## NaSeAsS in Cc, neutral S-on-Se antisite, 32-atom cell, from the pure elements
HSE06 results
E_form: -0.05 eV

## palladium zinc arsenide (Pd14ZnAs) in Amm2, neutral antisite Zn on the Pd sublattice (site 1 of 7), 32-atom supercell, elemental reference states
r²SCAN+D3(BJ) results
E_form: -1.44 eV

## intermetallic RhPdAgIn in F-43m
r²SCAN results
D(E) averaged from about 0.4 eV below to about 0.4 eV above EF: 0.313 states/eV per atom

## intermetallic Zr2Sn in Pnma, (001) slab, film 18.2 angstroms in thickness
PET-MAD-S 1.6 (machine-learned potential) results
surface energy γ: 1.81 J/m2

## intermetallic Zr2Ir in I4/mcm, (101) slab, film 8.5 angstroms in thickness
r²SCAN results
WF: 3.73 eV

## intermetallic CaSc4Ni5 in P4/mmm
PBEsol results
D(E) averaged from about 0.2 eV below to about 0.2 eV above EF: 0.608 states/eV per atom

## intermetallic Mg2FeGa3 in P63/mmc, (10-10) slab, film 13.5 angstroms in thickness
r²SCAN results
remark: doubtful
WF: 3.75 eV

## intermetallic Y2Pd2Al in P4/mbm, (100) slab, film 11.1 angstroms in thickness
PBEsol results
WF: 3.18 eV

## ordered Cd0.75Zn0.25S in R3m, (11-20) slab, film 6.0 angstroms in thickness
HISS results
ionization energy: 6.85 eV

## Hf2TiNi4Ge4 in Immm, neutral Hf vacancy, 33-atom cell
r²SCAN results
D(E) averaged from about 0.4 eV below to about 0.4 eV above EF: 0.512 states/eV per atom

## Rb2NaTiF6 in Fm-3m, Cl substituting for F, 1 in 24
SevenNet-l3i5 (machine-learned potential) results
substitutional energy: 2.41 eV

## Nb4SbSe8 in F-43m, (001) surface, 5.3 Å film
HISS results
D(E) averaged from about 0.2 eV below to about 0.2 eV above EF: 0.280 states/eV per atom